| Compound | Space group | Case | Theory | Result | lab value |
|---|---|---|---|---|---|
| AlAs5Ga4 | I-4m2, #119 | neutral gallium antisite on the aluminum site (GaAl), supercell size: 50 atoms | HSE06@PBE | computed largest gap near EF 1.411 eV; computed energy gap between occupied and unoccupied states 1.411 eV | Al0.2Ga0.8As (alloy, F-43m): band gap = 1.76 eV (film, low temperature, -400 mV bias, photocurrent onset) |
| AuLaS2 | Pmma, #51 | - | DFT (PBEsol) | VRH shear modulus G 24.21 GPa; polycrystalline Young's modulus (Hill) 63.02 GPa; isotropic Poisson ratio (VRH) 0.302; polycrystalline longitudinal elastic wave velocity vl 3.529 km/s; transverse elastic wave velocity in the polycrystal 1.880 km/s; Debye temperature (elastic) 216.1 K | - |